{"formula": "hcp Li", "sg": "P63/mmc", "case": "+1.8% [11-20]/[1-100] shear strain", "xc": "MEAM (force field)", "energy relative to the unstrained cell [meV/atom]": 0.094, "shear stress [GPa]": 0.079}
{"formula": "ordered Mg0.5Zn0.5O", "sg": "P-6m2", "case": "uniaxial strain ∥ [0001]: +1.6%, transverse dimensions constant", "xc": "r²SCAN", "energy relative to the unstrained cell [meV/atom]": 1.723, "uniaxial stress, positive in tension [GPa]": 3.395}
{"formula": "18R-ZnS", "case": "uniaxially strained by +0.5% along [0001]", "xc": "PET-MAD-S 1.6 (machine-learned potential)", "energy relative to the unstrained cell [meV/atom]": 0.191, "uniaxial stress, positive in tension [GPa]": 0.612}
{"formula": "In2ScYN4", "sg": "Pmm2", "case": "uniaxially strained by +0.8% along [100]", "xc": "GGA-PBE", "energy relative to the unstrained cell [meV/atom]": 0.678, "uniaxial stress, positive in tension [GPa]": 2.237}
{"formula": "wurtzite AlSb", "sg": "P63mc", "case": "+1.5% [11-20]/[0001] shear strain", "xc": "SevenNet-0 (machine-learned potential)", "energy relative to the unstrained cell [meV/atom]": 0.344, "shear stress [GPa]": 0.243}
{"formula": "Nb2AsP", "sg": "Imm2", "case": "+2% biaxial strain in the (001) plane", "xc": "AM05", "energy relative to the unstrained cell [meV/atom]": 14.05, "mean in-plane stress, positive in tension [GPa]": 6.902}
{"formula": "CV2", "sg": "P-3m1", "case": "+1.5% (0001) biaxial strain", "xc": "MACE-MPA-0 (machine-learned potential)", "energy relative to the unstrained cell [meV/atom]": 5.676, "mean in-plane stress, positive in tension [GPa]": 5.464}
{"formula": "AlCu2Ag2", "sg": "I4mm", "case": "-2.4% biaxial (001) strain at constant perpendicular cell length", "xc": "SevenNet-0 (machine-learned potential)", "energy relative to the unstrained cell [meV/atom]": 11.55, "mean in-plane stress, positive in tension [GPa]": -5.448}